{"formula": "In-Ga-Zn oxide (amorphous, 4:2:3 metal atomic ratio)", "case": "Zn atom (bonded to 4 O; to 5 O without the defect; 3.38 Å from the defect) at interstitial H (charge -1; as H on metal; nearest metals In at 1.8 Å, In at 2.0 Å, Ga at 2.8 Å, Zn at 3.3 Å and Zn at 3.4 Å)", "xc": "LAK on r²SCAN geometries", "remark": "such values missed their lab check; a learned potential made the glass; usually not the lowest form at this charge; includes a lasting rearrangement of the glass", "⁶⁷Zn NQCC (C_Q) [MHz]": -26.8}
{"formula": "In-Ga-Zn oxide (amorphous, 2:1:2 metal atomic ratio)", "case": "Zn atom (bonded to 4 O; to 5 O without the defect; 2.23 Å from the defect) at an O vacancy (charge 0; the missing O was bonded to 2 In and 2 Zn; nearest metals Zn at 1.8 Å, In at 1.9 Å, Zn at 2.2 Å, In at 2.5 Å and In at 2.9 Å)", "xc": "r²SCAN", "remark": "such values missed their lab check; a learned potential made the glass; it may ionize in a larger cell", "⁶⁷Zn NQCC (C_Q) [MHz]": 20.9, "electric-field-gradient (EFG) asymmetry η": 0.55}
{"formula": "amorphous In-Ga-Zn oxide (In:Ga:Zn = 1:1:2)", "case": "Zn atom (bonded to 5 O at 1.93 to 2.15 Å), defect-free, quenched sample 6", "xc": "r²SCAN", "remark": "such values missed their lab check; a learned potential made the glass", "⁶⁷Zn NQCC (C_Q) [MHz]": -10.2, "electric-field-gradient (EFG) asymmetry η": 0.54}
{"formula": "a-InGaZnO4 (low density, 5.53 g/cc)", "case": "Zn atom (bonded to 4 O; 2.46 Å from the defect) at interstitial H (charge -1; as a hydroxyl; nearest metals Zn at 2.4 Å, Zn at 2.5 Å, Zn at 2.7 Å, In at 3.2 Å and Ga at 3.3 Å)", "xc": "LAK on r²SCAN geometries", "remark": "such values missed their lab check; a learned potential made the glass; it may ionize in a larger cell; metals trap two of the electrons, and in HSE06 such forms are almost never as stable as charge +1; includes a lasting rearrangement of the glass", "⁶⁷Zn NQCC (C_Q) [MHz]": 38.8}
{"formula": "amorphous oxide of In and Zn in the atomic ratio 1:2", "case": "Zn atom (bonded to 4 O at 1.92 to 2.11 Å) (the lower in coupling of 2 such), sample 1, generated by quenching, no defect introduced", "xc": "HSE06 on r²SCAN geometries", "remark": "such values missed their lab check; a learned potential made the glass; the sign means little, as η is near 1", "⁶⁷Zn NQCC (C_Q) [MHz]": -21.4}
{"formula": "amorphous oxide of In and Zn in the atomic ratio 1:3", "case": "Zn atom (bonded to 4 O at 1.92 to 2.15 Å), sample 3, generated by quenching, no defect introduced", "xc": "HSE06 on r²SCAN geometries", "remark": "such values missed their lab check; a learned potential made the glass", "⁶⁷Zn NQCC (C_Q) [MHz]": -26.2}
{"formula": "In-Ga-Zn oxide (amorphous, 1:2:1 metal atomic ratio)", "case": "Zn atom (bonded to 4 O; 2.58 Å from the defect) at interstitial H (charge -1; as a hydroxyl; nearest metals Zn at 2.4 Å, Ga at 2.5 Å, Zn at 2.6 Å, Ga at 2.7 Å and Zn at 2.7 Å)", "xc": "r²SCAN", "remark": "such values missed their lab check; a learned potential made the glass; it may ionize in a larger cell; metals trap two of the electrons, and in HSE06 such forms are almost never as stable as charge +1; the sign means little, as η is near 1", "⁶⁷Zn NQCC (C_Q) [MHz]": -22.0, "electric-field-gradient (EFG) asymmetry η": 0.96}
{"formula": "In-Ga-Zn oxide (amorphous, 3:1:2 metal atomic ratio)", "case": "Zn atom (bonded to 4 O; 3.58 Å from the defect) at an O vacancy (charge 0; the missing O was bonded to 1 In, 1 Ga and 2 Zn; nearest metals Ga at 1.7 Å, In at 1.9 Å, Zn at 2.4 Å, Zn at 2.9 Å and Zn at 2.9 Å)", "xc": "r²SCAN", "remark": "such values missed their lab check; a learned potential made the glass; includes a lasting rearrangement of the glass", "⁶⁷Zn NQCC (C_Q) [MHz]": 26.7, "electric-field-gradient (EFG) asymmetry η": 0.88}
{"formula": "In-Ga-Zn oxide (amorphous, 2:2:1 metal atomic ratio)", "case": "Zn atom (bonded to 5 O at 1.99 to 2.43 Å), sample 6, generated by quenching, no defect introduced", "xc": "HSE06 on r²SCAN geometries", "remark": "such values missed their lab check; a learned potential made the glass", "⁶⁷Zn NQCC (C_Q) [MHz]": -22.5}
{"formula": "amorphous oxide of Ga and Zn in the atomic ratio 1:5", "case": "Zn atom (neighbours O at 1.90, 1.96, 2.01 and 2.10 Å; nearest metal Ga at 2.95 Å; 2.63 Å from the defect) at interstitial H (charge +1; as a hydroxyl; nearest metals Zn at 2.4 Å, Zn at 2.6 Å, Zn at 2.6 Å, Zn at 3.0 Å and Ga at 3.0 Å)", "xc": "LAK on r²SCAN geometries", "remark": "such values missed their lab check; a learned potential made the glass", "⁶⁷Zn NQCC (C_Q) [MHz]": 21.9, "electric-field-gradient (EFG) asymmetry η": 0.84}
{"formula": "amorphous In-Ga-Zn oxide (In:Ga:Zn = 1:3:6)", "case": "Zn atom (bonded to 3 O and 1 H; to 4 O without the defect; 1.95 Å from the defect) at an O vacancy holding one H (charge -1; as H on metal; the missing O was bonded to 1 Ga and 3 Zn; nearest metals Ga at 1.8 Å, Zn at 1.9 Å, Zn at 2.2 Å, Zn at 2.6 Å and Zn at 3.3 Å)", "xc": "r²SCAN", "remark": "such values missed their lab check; a learned potential made the glass; metals trap two of the electrons, and in HSE06 such forms are almost never as stable as charge +1", "⁶⁷Zn NQCC (C_Q) [MHz]": 31.5, "electric-field-gradient (EFG) asymmetry η": 0.69}
{"formula": "amorphous Ga-Zn oxide (Ga:Zn = 1:1)", "case": "Zn atom (bonded to 5 O; 3.78 Å from the defect) at interstitial H (charge -1; as H on metal; nearest metals Zn at 1.7 Å, Zn at 1.9 Å, Ga at 2.4 Å, Ga at 3.2 Å and Zn at 3.3 Å)", "xc": "HSE06 on r²SCAN geometries", "remark": "such values missed their lab check; a learned potential made the glass; usually not the lowest form at this charge; the sign means little, as η is near 1", "⁶⁷Zn NQCC (C_Q) [MHz]": -15.5}
{"formula": "amorphous oxide of In and Zn in the atomic ratio 1:1", "case": "Zn atom (bonded to 4 O; 3.30 Å from the defect) at an O vacancy (charge +2; the missing O was bonded to 3 In; nearest metals In at 1.9 Å, In at 2.1 Å, In at 2.6 Å, Zn at 2.9 Å and Zn at 3.3 Å)", "xc": "LAK on r²SCAN geometries", "remark": "such values missed their lab check; a learned potential made the glass; the sign means little, as η is near 1", "⁶⁷Zn NQCC (C_Q) [MHz]": 15.9}
{"formula": "In-Ga-Zn oxide (amorphous, 1:3:2 metal atomic ratio)", "case": "Zn atom (neighbours O at 1.96, 2.00 and 2.03 Å; H at 1.66 Å; nearest metal Zn at 3.04 Å; 1.66 Å from the defect) at interstitial H (charge -1; as H on metal; nearest metals Zn at 1.7 Å, Zn at 1.7 Å, Ga at 2.8 Å, Ga at 3.0 Å and Ga at 3.4 Å)", "xc": "r²SCAN", "remark": "such values missed their lab check; a learned potential made the glass; usually not the lowest form at this charge", "⁶⁷Zn NQCC (C_Q) [MHz]": 19.6, "electric-field-gradient (EFG) asymmetry η": 0.10}
{"formula": "In-Ga-Zn oxide (amorphous, 2:1:1 metal atomic ratio)", "case": "Zn atom (bonded to 4 O; 3.27 Å from the defect) at an O vacancy holding one H (charge -1; as H on metal; the missing O was bonded to 1 In and 2 Ga; nearest metals Ga at 1.8 Å, In at 2.1 Å, Ga at 2.7 Å, In at 3.2 Å and Zn at 3.3 Å)", "xc": "HSE06 on r²SCAN geometries", "remark": "such values missed their lab check; a learned potential made the glass; it may ionize in a larger cell; metals trap two of the electrons, and in HSE06 such forms are almost never as stable as charge +1; includes a lasting rearrangement of the glass", "⁶⁷Zn NQCC (C_Q) [MHz]": 30.1}
{"formula": "In-Ga-Zn oxide (amorphous, 3:1:1 metal atomic ratio)", "case": "Zn atom (bonded to 4 O at 1.88 to 2.10 Å), sample 3, generated by quenching, no defect introduced", "xc": "LAK on r²SCAN geometries", "remark": "such values missed their lab check; a learned potential made the glass; the sign means little, as η is near 1", "⁶⁷Zn NQCC (C_Q) [MHz]": -24.8}
{"formula": "amorphous In-Zn oxide (In:Zn = 1:5)", "case": "Zn atom (bonded to 3 O; to 4 O without the defect; 3.21 Å from the defect) at interstitial H (charge -1; as a hydroxyl; nearest metals Zn at 2.4 Å, Zn at 2.5 Å, Zn at 2.5 Å, Zn at 2.6 Å and Zn at 2.7 Å)", "xc": "LAK on r²SCAN geometries", "remark": "such values missed their lab check; a learned potential made the glass; metals trap two of the electrons, and in HSE06 such forms are almost never as stable as charge +1; includes a lasting rearrangement of the glass", "⁶⁷Zn NQCC (C_Q) [MHz]": 9.1}
{"formula": "In-Ga-Zn oxide (amorphous, 5:1:3 metal atomic ratio)", "case": "Zn atom (bonded to 4 O; to 5 O without the defect; 2.24 Å from the defect) at an O vacancy (charge 0; the missing O was bonded to 2 In and 1 Zn; nearest metals In at 1.4 Å, In at 2.1 Å, Zn at 2.2 Å, In at 3.2 Å and Zn at 3.3 Å)", "xc": "LAK on r²SCAN geometries", "remark": "such values missed their lab check; a learned potential made the glass", "⁶⁷Zn NQCC (C_Q) [MHz]": -26.0}
{"formula": "In-Ga-Zn oxide (amorphous, 10:1:1 metal atomic ratio)", "case": "Zn atom (bonded to 4 O at 1.91 to 2.06 Å), sample 3, generated by quenching, no defect introduced", "xc": "LAK on r²SCAN geometries", "remark": "such values missed their lab check; a learned potential made the glass; the sign means little, as η is near 1", "⁶⁷Zn NQCC (C_Q) [MHz]": -19.1}
{"formula": "In-Ga-Zn oxide (amorphous, 1:4:1 metal atomic ratio)", "case": "Zn atom (bonded to 4 O at 1.86 to 2.01 Å), sample 1, generated by quenching, no defect introduced", "xc": "HSE06 on r²SCAN geometries", "remark": "such values missed their lab check; a learned potential made the glass", "⁶⁷Zn NQCC (C_Q) [MHz]": -23.8}
{"formula": "In-Ga-Zn oxide (amorphous, 5:1:6 metal atomic ratio)", "case": "Zn atom (bonded to 4 O at 1.94 to 2.00 Å), sample 1, generated by quenching, no defect introduced", "xc": "LAK on r²SCAN geometries", "remark": "such values missed their lab check; a learned potential made the glass; the sign means little, as η is near 1", "⁶⁷Zn NQCC (C_Q) [MHz]": -17.7}